DFT results

- Ag2MgC2O6 [#148]: rSCAN (remark: doubtful) direction-averaged hole mass mh (harmonic mean) 4.102 m0
- TaW2SnS8 [#156]: rev-vdW-DF2 volume 19 Å³/atom